First-principles data

Crystal, Symmetry, Method, Result
C12H16N2O5S, "P-1, No. 2", r²SCAN+rVV10, 2p-projected electron count per N site in the occupied bands 4.0; centre of gravity of the occupied N 2p states with respect to the top of the valence band -4.52 eV; 3p-projected electron count per S site in the occupied bands 1.6; centre of gravity of the occupied S 3p states with respect to the top of the valence band -6.94 eV
double perovskite InNaRb2F6, -, DFT (r2SCAN), 2p-projected electron count per F site in the occupied bands 5.7; centre of gravity of the occupied F 2p states with respect to the top of the valence band -0.74 eV
Np2CrNa3N6, "C2/m, No. 12", DFT (r2SCAN), 3d-projected electron count per Cr site in the occupied bands 4.4; centre of gravity of the occupied Cr 3d states with respect to the top of the valence band -2.03 eV; 6d-projected electron count per Np site in the occupied bands 1.8; centre of gravity of the occupied Np 6d states with respect to the top of the valence band -3.55 eV; 5f-projected electron count per Np site in the occupied bands 3.8; centre of gravity of the occupied Np 5f states with respect to the top of the valence band -1.48 eV
La4Zn2GaAl, R-3m, DFT (r2SCAN), 4s-projected electron count per Ga site in the occupied bands 1.2; mean energy of the filled gallium 4s states measured from the Fermi level -5.78 eV; 4p-projected electron count per Ga site in the occupied bands 2.2; mean energy of the filled gallium 4p states measured from the Fermi level -1.20 eV; 3p-projected electron count per Al site in the occupied bands 2.2; mean energy of the filled aluminum 3p states measured from the Fermi level -1.24 eV
Fe3Co4, R-3m, DFT (r2SCAN), 3d-projected electron count per Fe site in the occupied bands 6.7; mean energy of the filled iron 3d states measured from the Fermi level -3.31 eV; 3d-projected electron count per Co site in the occupied bands 7.8; mean energy of the filled cobalt 3d states measured from the Fermi level -2.97 eV
ludwigite-type Ni2MnO5B, -, r²SCAN+U, 3d-projected electron count per Ni site in the occupied bands 8.2; centre of gravity of the occupied Ni 3d states with respect to the top of the valence band -3.33 eV; 3d-projected electron count per Mn site in the occupied bands 4.9; centre of gravity of the occupied Mn 3d states with respect to the top of the valence band -3.82 eV; 2p-projected electron count per B site in the occupied bands 1.0; centre of gravity of the occupied B 2p states with respect to the top of the valence band -5.85 eV
Na5AgCl6, C2/m, DFT (r2SCAN), 4d-projected electron count per Ag site in the occupied bands 9.9; centre of gravity of the occupied Ag 4d states with respect to the top of the valence band -1.37 eV; 3p-projected electron count per Cl site in the occupied bands 5.7; centre of gravity of the occupied Cl 3p states with respect to the top of the valence band -2.21 eV
V2PuRb3O8, "P-3m1, No. 164", r²SCAN+U, 3d-projected electron count per V site in the occupied bands 3.0; centre of gravity of the occupied V 3d states with respect to the top of the valence band -4.96 eV; 2p-projected electron count per O site in the occupied bands 4.9; centre of gravity of the occupied O 2p states with respect to the top of the valence band -3.94 eV
WMo15, Cmmm, DFT (r2SCAN), 5d-projected electron count per W site in the occupied bands 4.8; mean energy of the filled tungsten 5d states measured from the Fermi level -3.05 eV; 4d-projected electron count per Mo site in the occupied bands 5.1; mean energy of the filled molybdenum 4d states measured from the Fermi level -2.96 eV
AlTaP2O12S, "Cc, No. 9", DFT (r2SCAN), 3p-projected electron count per Al site in the occupied bands 0.8; centre of gravity of the occupied Al 3p states with respect to the top of the valence band -6.17 eV; 5d-projected electron count per Ta site in the occupied bands 2.4; centre of gravity of the occupied Ta 5d states with respect to the top of the valence band -5.14 eV; 3p-projected electron count per P site in the occupied bands 1.1; centre of gravity of the occupied P 3p states with respect to the top of the valence band -5.32 eV
MgTi11O20, Pm, r²SCAN+U, 3d-projected electron count per Ti site in the occupied bands 2.0; centre of gravity of the occupied Ti 3d states with respect to the top of the valence band -4.91 eV; 2p-projected electron count per O site in the occupied bands 5.0; centre of gravity of the occupied O 2p states with respect to the top of the valence band -5.43 eV
Hg5RbBr11, "C2/m, No. 12", r²SCAN+rVV10, 4p-projected electron count per Rb site in the occupied bands 6.0; centre of gravity of the occupied Rb 4p states with respect to the top of the valence band -9.25 eV; 5d-projected electron count per Hg site in the occupied bands 9.9; centre of gravity of the occupied Hg 5d states with respect to the top of the valence band -5.63 eV; 4p-projected electron count per Br site in the occupied bands 5.5; centre of gravity of the occupied Br 4p states with respect to the top of the valence band -1.42 eV
TaFe4Pt, F-43m, DFT (r2SCAN), 5d-projected electron count per Ta site in the occupied bands 4.1; mean energy of the filled tantalum 5d states measured from the Fermi level -2.85 eV; 3d-projected electron count per Fe site in the occupied bands 6.8; mean energy of the filled iron 3d states measured from the Fermi level -2.62 eV; 5d-projected electron count per Pt site in the occupied bands 8.9; mean energy of the filled platinum 5d states measured from the Fermi level -3.91 eV
Al2CuPd3Hf2, "P3m1, No. 156", DFT (r2SCAN), 5d-projected electron count per Hf site in the occupied bands 2.9; mean energy of the filled hafnium 5d states measured from the Fermi level -2.67 eV; 4d-projected electron count per Pd site in the occupied bands 9.2; mean energy of the filled palladium 4d states measured from the Fermi level -4.10 eV; 3d-projected electron count per Cu site in the occupied bands 9.6; mean energy of the filled copper 3d states measured from the Fermi level -3.61 eV
GaPtHf, "P-62c, No. 190", DFT (r2SCAN), 4p-projected electron count per Ga site in the occupied bands 2.4; mean energy of the filled gallium 4p states measured from the Fermi level -3.46 eV
Sn2Ni4Sm, "I4/mcm, No. 140", DFT (r2SCAN), 5d-projected electron count per Sm site in the occupied bands 2.3; mean energy of the filled samarium 5d states measured from the Fermi level -2.54 eV; 3d-projected electron count per Ni site in the occupied bands 8.9; mean energy of the filled nickel 3d states measured from the Fermi level -1.79 eV; 5s-projected electron count per Sn site in the occupied bands 1.4; mean energy of the filled tin 5s states measured from the Fermi level -8.34 eV
NH4La(C2O4)(SO4)·H2O, P21/c, r²SCAN+rVV10, 2p-projected electron count per O site in the occupied bands 4.8; centre of gravity of the occupied O 2p states with respect to the top of the valence band -2.86 eV
Na2CaCdF6, P21/c, DFT (r2SCAN), 4d-projected electron count per Cd site in the occupied bands 9.9; centre of gravity of the occupied Cd 4d states with respect to the top of the valence band -4.50 eV; 2p-projected electron count per F site in the occupied bands 5.8; centre of gravity of the occupied F 2p states with respect to the top of the valence band -1.34 eV
Ni2ZrB2, "Cmc2_1, No. 36", DFT (r2SCAN), 4d-projected electron count per Zr site in the occupied bands 3.0; mean energy of the filled zirconium 4d states measured from the Fermi level -3.01 eV; 3d-projected electron count per Ni site in the occupied bands 8.7; mean energy of the filled nickel 3d states measured from the Fermi level -2.55 eV; 2p-projected electron count per B site in the occupied bands 2.7; mean energy of the filled boron 2p states measured from the Fermi level -4.02 eV
GaIrRhMg, "F-43m, No. 216", DFT (r2SCAN), 4d-projected electron count per Rh site in the occupied bands 8.6; mean energy of the filled rhodium 4d states measured from the Fermi level -2.30 eV; 5d-projected electron count per Ir site in the occupied bands 8.3; mean energy of the filled iridium 5d states measured from the Fermi level -2.44 eV; 4s-projected electron count per Ga site in the occupied bands 1.2; mean energy of the filled gallium 4s states measured from the Fermi level -7.36 eV
LaY2Al, Amm2, DFT (r2SCAN), 5d-projected electron count per La site in the occupied bands 2.6; mean energy of the filled lanthanum 5d states measured from the Fermi level -1.36 eV; 4f-projected electron count per La site in the occupied bands 0.1; mean energy of the filled lanthanum 4f states measured from the Fermi level -0.86 eV; 4d-projected electron count per Y site in the occupied bands 2.0; mean energy of the filled yttrium 4d states measured from the Fermi level -1.19 eV
C26H34N2O4, P1, r²SCAN+rVV10, 2p-projected electron count per C site in the occupied bands 2.9; centre of gravity of the occupied C 2p states with respect to the top of the valence band -4.19 eV; 1s-projected electron count per H site in the occupied bands 0.7; centre of gravity of the occupied H 1s states with respect to the top of the valence band -4.60 eV; 2p-projected electron count per O site in the occupied bands 4.4; centre of gravity of the occupied O 2p states with respect to the top of the valence band -3.18 eV
Bi2MgPdO6, P21/c, DFT (r2SCAN), 2p-projected electron count per O site in the occupied bands 5.0; centre of gravity of the occupied O 2p states with respect to the top of the valence band -3.12 eV
Pt2MgScSr, "I-4m2, No. 119", DFT (r2SCAN), 3d-projected electron count per Sc site in the occupied bands 1.9; mean energy of the filled scandium 3d states measured from the Fermi level -2.40 eV; 5d-projected electron count per Pt site in the occupied bands 9.3; mean energy of the filled platinum 5d states measured from the Fermi level -3.42 eV
Mg2CaSi2, "I4/mmm, No. 139", DFT (r2SCAN), 3p-projected electron count per Si site in the occupied bands 4.1; mean energy of the filled silicon 3p states measured from the Fermi level -2.90 eV
Ba2Pd5As3, Ibam, DFT (r2SCAN), 4p-projected electron count per As site in the occupied bands 3.8; mean energy of the filled arsenic 4p states measured from the Fermi level -3.43 eV
veszelyite (Cu2Zn(PO4)(OH)3·2H2O), -, r²SCAN+U, 3d-projected electron count per Cu site in the occupied bands 9.2; centre of gravity of the occupied Cu 3d states with respect to the top of the valence band -3.00 eV; 3d-projected electron count per Zn site in the occupied bands 9.9; centre of gravity of the occupied Zn 3d states with respect to the top of the valence band -4.23 eV; 1s-projected electron count per H site in the occupied bands 0.3; centre of gravity of the occupied H 1s states with respect to the top of the valence band -6.69 eV
Zn2Ni3Ge, "Cmmm, No. 65", DFT (r2SCAN), 4p-projected electron count per Ge site in the occupied bands 3.3; mean energy of the filled germanium 4p states measured from the Fermi level -4.93 eV
SnBi2AgS5, "Cmc2_1, No. 36", r²SCAN+rVV10, 4d-projected electron count per Ag site in the occupied bands 9.8; mean energy of the filled silver 4d states measured from the Fermi level -3.71 eV; 6s-projected electron count per Bi site in the occupied bands 1.9; mean energy of the filled bismuth 6s states measured from the Fermi level -10.94 eV; 6p-projected electron count per Bi site in the occupied bands 2.2; 5s-projected electron count per Sn site in the occupied bands 1.5
C11H18F3NO3, P21/m, r²SCAN+rVV10, 2p-projected electron count per C site in the occupied bands 2.6; centre of gravity of the occupied C 2p states with respect to the top of the valence band -4.58 eV; 1s-projected electron count per H site in the occupied bands 0.7; centre of gravity of the occupied H 1s states with respect to the top of the valence band -4.73 eV; 2p-projected electron count per O site in the occupied bands 4.7; centre of gravity of the occupied O 2p states with respect to the top of the valence band -2.93 eV
SnMnBi2O6, "R3, No. 146", r²SCAN+U, 5s-projected electron count per Sn site in the occupied bands 0.7; centre of gravity of the occupied Sn 5s states with respect to the top of the valence band -7.38 eV; 5p-projected electron count per Sn site in the occupied bands 0.9; centre of gravity of the occupied Sn 5p states with respect to the top of the valence band -5.02 eV; 2p-projected electron count per O site in the occupied bands 5.1; centre of gravity of the occupied O 2p states with respect to the top of the valence band -3.44 eV
RhLa2Te, "R-3m, No. 166", r²SCAN+rVV10, 5d-projected electron count per La site in the occupied bands 2.0; mean energy of the filled lanthanum 5d states measured from the Fermi level -2.49 eV; 4f-projected electron count per La site in the occupied bands 0.2; mean energy of the filled lanthanum 4f states measured from the Fermi level -2.09 eV; 4d-projected electron count per Rh site in the occupied bands 8.4; mean energy of the filled rhodium 4d states measured from the Fermi level -2.40 eV